DFT results

Calculations on SiGe (F-43m) with 6.25% of the Ge atoms replaced by Mn (1.5×10²¹ cm⁻³) (ordered alloy, periodic array of neutral dopants, at the undoped r2SCAN lattice, no spin-orbit coupling) with HSE06 on r²SCAN geometries (remark: not checked against measurements; its carriers are neither clearly free nor bound; the valence band edge is ill-defined) yield a band centre of the lowest spin-minority Mn d band within the conduction band, measured from the valence band maximum of 1.59 eV, an E_d,min − E_V for the lowest minority-spin Mn d level in the conduction band of 1.59 eV, a top of the lowest minority-spin Mn d level in the conduction band above the valence band edge of 1.59 eV, an electron filling of the lowest spin-minority Mn d-derived level in the conduction band of 0.0 % and a localization on Mn of the lowest minority-spin Mn d level in the CB of 50 %.